Computed values

CaRh6Si4 (#187)
functional: r2SCAN meta-GGA
mass density: 8.08 g/cc
decomposition energy ΔE_d (compound minus competing phases): -22 meV atom⁻¹
cohesive energy E_c: 5.81 eV/atom
density of states at the Fermi level: 0.32 per eV per atom

half-Heusler MgCuSb (F-43m), (110) surface
functional: r2SCAN meta-GGA
remark: on (110), N next to Cu and Mg, H to Sb
DFT-r2SCAN energy of side-by-side NH3 dissociation products: -0.43 eV